Crystal & Space group & System & Functional & Remark & Result \\
\hline
clean Cu(111) & - & O atom (in C8H8O2Ru; bonded to C; one of 2 alike) of reacted tricarbonyl(1,3-cyclohexadiene)ruthenium (split into C8H8O2Ru (on Cu) and CO (on Cu)), coverage 1.14 per nm² & r2SCAN+rVV10 & other products may be lower & O–C bond length 1.16 angstrom; height above the topmost non-hydrogen atom of the adsorbate-free surface 2.8 angstrom \\
amorphous SiO2 with 4.1 OH per nm² & - & O atom (in a molecule with no bond to the surface; bonded to C and Si; accepting an H bond from O; one of 2 alike) of intact adsorbed Si(nPr)(OMe)3, coverage 0.69 per nm² & r2SCAN+rVV10 & one small patch, and a learned potential made the glass; the surface is metastable, as it has a lower form & O–C bond length 1.43 angstrom; O–Si bond length 1.66 angstrom; r(H···A) as hydrogen-bond acceptor from O–H 1.68 angstrom; height above the topmost non-hydrogen atom of the adsorbate-free surface 0.2 angstrom \\
clean W(110) & - & O atom (bonded to C, and to 2 W of the surface; one of 2 alike) of intact adsorbed tricarbonyl(2,3-dimethylbutadiene)ruthenium, coverage 0.88 per nm² & r2SCAN+rVV10 & at best metastable, as a reacted form is lower & O–C bond length 1.36 angstrom; shortest O(adsorbate)–W(surface) bond length 2.13 angstrom; distance from O to the farthest surface W atom bonded to it 2.30 angstrom; height above the topmost non-hydrogen atom of the adsorbate-free surface 1.7 angstrom \\
clean NiAl(110) & - & O atom (bonded to C and Si, and to Al of the surface) of intact adsorbed SiMe3(OMe), coverage 1.08 per nm² & r2SCAN+rVV10 & - & O–C bond length 1.45 angstrom; O–Si bond length 1.73 angstrom; interatomic distance of the O-Al bond (adsorbate to substrate) 2.08 angstrom; height above the topmost non-hydrogen atom of the adsorbate-free surface 2.4 angstrom \\
gaseous acetone & - & O atom (bonded to C), isolated molecule & r2SCAN+rVV10 & - & O–C bond length 1.21 angstrom \\
(2×2)-O/Ru(0001) (0.25 ML, hcp hollow) & - & O atom (bonded to C, and to Ru of the surface; one of 3 alike) of intact adsorbed tricarbonyl(1,3-cyclohexadiene)ruthenium, coverage 0.99 per nm² & r2SCAN+rVV10 & - & O–C bond length 1.24 angstrom; interatomic distance of the O-Ru bond (adsorbate to substrate) 2.15 angstrom; height above the topmost non-hydrogen atom of the adsorbate-free surface 0.9 angstrom \\
α-Al2O3 & R-3c & carbon–oxygen defect pair (C_{Al}–O_{i}), charge -1, C1 symmetry & RPBE at r2SCAN's lattice & - & length of the shortest O–C bond at the defect center 1.170 angstrom \\
bare Rh(111) & - & O atom (bonded to C) of intact adsorbed COS, coverage 1.01 per nm² & r2SCAN+rVV10 & at best metastable, as a reacted form is lower & O–C bond length 1.15 angstrom; height above the topmost non-hydrogen atom of the adsorbate-free surface 3.4 angstrom \\
amorphous Si3N4 with areal densities of 4.3 × 10¹⁴ NH2/cm² and 4.3 × 10¹⁴ NH/cm² & - & O atom (in CO2; bonded to C, and to Si of the surface) of reacted CO2 (turned into CH2NO2 (with NH2 from the slab, on Si)), coverage 0.86 per nm² & r2SCAN+rVV10 & one small patch, and a learned potential made the glass; the surface is metastable, as it has a lower form; other products may be lower & O–C bond length 1.35 angstrom; interatomic distance of the O-Si bond (adsorbate to substrate) 1.68 angstrom; height above the topmost non-hydrogen atom of the adsorbate-free surface -0.9 angstrom \\
OH-terminated m-ZrO2(-111) (4.5 bridging OH nm⁻²) & - & O atom (in C2F3O2; bonded to C, and to Zr of the surface) of reacted CF3COOH (split into C2F3O2 (on Zr) and H (on O)), coverage 0.75 per nm² & r2SCAN+rVV10 & other products may be lower & O–C bond length 1.26 angstrom; interatomic distance of the O-Zr bond (adsorbate to substrate) 2.24 angstrom; height above the topmost non-hydrogen atom of the adsorbate-free surface 0.5 angstrom \\
bare Si(100), with buckled dimers (p(2×2)) & - & O atom (in C2F3O2; bonded to C, and to Si of the surface; one of 2 alike) of reacted CF3COOH (split into C2F3O2 (on Si) and H (on Si)), coverage 0.85 per nm² & r2SCAN+rVV10 & other products may be lower & O–C bond length 1.43 angstrom; interatomic distance of the O-Si bond (adsorbate to substrate) 1.73 angstrom; height above the topmost non-hydrogen atom of the adsorbate-free surface 1.1 angstrom \\
clean Mo(110) & - & O atom (in C8H10O2Ru; bonded to C, and to 2 Mo of the surface) of reacted tricarbonyl(2,3-dimethylbutadiene)ruthenium (split into C8H10O2Ru (on Mo) and CO (on Mo)), coverage 0.89 per nm² & r2SCAN+rVV10 & other products may be lower & O–C bond length 1.35 angstrom; shortest O(adsorbate)–Mo(surface) bond length 2.12 angstrom; distance from O to the farthest surface Mo atom bonded to it 2.39 angstrom; height above the topmost non-hydrogen atom of the adsorbate-free surface 1.8 angstrom \\
Si0.5Ge0.5(100)-(2×1):H with one H per dimer atom & - & O atom (in CH3O2; bonded to C, and to Si of the surface) of reacted HCOOH (turned into CH3O2 (with H from the slab, on Si)), coverage 0.82 per nm² & r2SCAN+rVV10 & one random arrangement of the alloy; other products may be lower & O–C bond length 1.42 angstrom; interatomic distance of the O-Si bond (adsorbate to substrate) 1.65 angstrom; height above the topmost non-hydrogen atom of the adsorbate-free surface 1.4 angstrom \\
gaseous tetrakis(tert-butoxo)tin (Sn(OtBu)4) & - & O atom (bonded to C and Sn; one of 4 alike), isolated molecule & r2SCAN+rVV10 & - & O–C bond length 1.44 angstrom; O–Sn bond length 1.96 angstrom \\
bare amorphous InGaZnO4 & - & O atom (bonded to C; one of 5 alike) of intact adsorbed dicobalt hexacarbonyl tert-butylacetylene, coverage 0.86 per nm² & r2SCAN+rVV10 & one small patch, and a learned potential made the glass & O–C bond length 1.14 angstrom; height above the topmost non-hydrogen atom of the adsorbate-free surface 4.3 angstrom \\
bare CoSi2(111), ending in a Si-Co-Si trilayer & - & O atom (bonded to C; one of 5 alike) of intact adsorbed Mo(CO)6, coverage 0.91 per nm² & r2SCAN+rVV10 & at best metastable, as a reacted form is lower & O–C bond length 1.14 angstrom; height above the topmost non-hydrogen atom of the adsorbate-free surface 3.3 angstrom \\